Calculations on I-4 Cu2ZnSnS4(100) on P42/nmc ZrO2(100) with r2SCAN+rVV10 yield an interface separation energy of 0.524 J m⁻², a shortest nearest-neighbour distance across the interface of 1.66 Å and an interface dipole (ID) of 1.73 eV. With r2SCAN+rVV10 with HSE06 band edges, we obtain for BiOCl on PtTeSe a conduction-band offset (BiOCl minus PtTeSe) of -0.125 eV. Calculations on MoSTe/WSe$_2$ bilayer with r2SCAN+rVV10 with HSE06 band edges yield a conduction-band offset (MoSTe minus WSe$_2$) of 0.207 eV. With r2SCAN+rVV10 with HSE06 band edges, we obtain for AlGaN$_2$(100) [Pmc2$_1$] [wurtzite (11-20)] on top of MgS(100) [Fm$\bar{3}$m] a valence-band offset (AlGaN$_2$ minus MgS) of -0.00584 eV and a conduction-band offset (AlGaN$_2$ minus MgS) of 0.548 eV.